Computed values

Within DFT (r2SCAN), Ga1 Pd8 Sb2 [Immm, No. 71] is found to have a Vzz at the Ga nucleus of 3.29 ×10²¹ V/m², an asymmetry parameter η of the Ga EFG tensor of 0.79, a magnitude of the Ga quadrupole coupling constant of 13.6 MHz, a highest pure quadrupole resonance frequency of gallium of 7.46 MHz, a Vzz at the Sb nucleus of -3.38 ×10²¹ V/m² and an asymmetry parameter η of the Sb EFG tensor of 0.59. C8H8AgN3O3 [P-1] was studied in r2SCAN+rVV10, where its Vzz at the Ag nucleus equals -10.9 ×10²¹ V/m² and its asymmetry parameter η of the Ag EFG tensor equals 0.31. SrY3Mg4 [P4/mmm] was studied in DFT (r2SCAN), where its Vzz at the Sr nucleus equals -0.06 ×10²¹ V/m², its asymmetry parameter η of the Sr EFG tensor equals 0.00, its magnitude of the Sr quadrupole coupling constant equals 0.406 MHz, its highest pure quadrupole resonance frequency of strontium equals 0.068 MHz, its Vzz at the Mg nucleus equals 0.38 ×10²¹ V/m² and its asymmetry parameter η of the Mg EFG tensor equals 0.68. Within DFT (r2SCAN), La2Ir4SbAs3 [P-4m2] is found to have a Vzz at the La nucleus of 3.93 ×10²¹ V/m², an asymmetry parameter η of the La EFG tensor of 0.60, a magnitude of the La quadrupole coupling constant of 19.6 MHz, a highest pure quadrupole resonance frequency of lanthanum of 4.04 MHz, a Vzz at the Sb nucleus of -13.8 ×10²¹ V/m² and an asymmetry parameter η of the Sb EFG tensor of 0.00.